{"formula": "perovskite CaNiH₃", "xc": "derived from PBEsol and from the RPA on formation and cohesion (on PBE's orbitals)", "correction by the RPA to the formation energy [eV per atom]": 0.16}